Simulation summary

PBEsol gives RhCo3 (space group #187) ([0001] axis strained uniaxially by +0.5%) a magnetic moment of 1.38 μB/atom.
r²SCAN predicts that CuAgSe3 (space group #5) has an electronic density of states near the Fermi level (within about 0.2 eV) of 0.487 states/eV per atom.
PBEsol gives IrPt2PdSi4 (space group #6) a Θ_D (elastic) of 370.0 K.
r²SCAN gives Rh2AgGe (space group #225) a formation energy from the elements of -0.15 eV atom⁻¹.
HISS gives Zr2Ag2Tl3Sn (space group Fmmm) an electronic density of states near the Fermi level (within about 0.2 eV) of 0.347 states/eV per atom.
PBEsol+U+SOC predicts that KTmO2 (space group #166) has a magnetic moment of 0.45 μB/atom.
r²SCAN predicts that Pt4AuNi5 (space group #123) (remark: doubtful) has a V/N of 13.3 Å³ per atom.
MACE-MPA-0 (machine-learned potential) predicts that BiNbO4 (space group #36) (+0.75% (001) biaxial strain) has an E_strain of 1.073 meV/atom and a mean in-plane normal stress in the tension-positive convention of 1.571 GPa.
r²SCAN gives IrCr2PO8 (space group Cmmm) (remark: doubtful) a V/N of 9.4 Å³ per atom.
r2SCAN+rVV10 predicts that ZrSn2Te6 (space group #163) has an electronic density of states near the Fermi level (within about 0.4 eV) of 0.600 states/eV per atom.
PBEsol predicts that Pb2NbO4 (space group #139) has a formation energy from the elements of -1.73 eV atom⁻¹.
PBEsol+DMFT predicts that AgPd4Sn (space group #216) has a calculated bandgap of 0.00 eV.